{"formula": "a 4-atom Al cluster on α-cristobalite SiO2(101) with 4.9 single silanols per nm²", "case": "lowest form found, unreacted with the surface", "xc": "r2SCAN+rVV10", "remark": "this method missed its lab check; may include a change of the surface itself; rests on an intact structure that is metastable against reacting with the surface", "adatom detachment energy (one atom, final state an isolated adatom) [eV]": 1.69}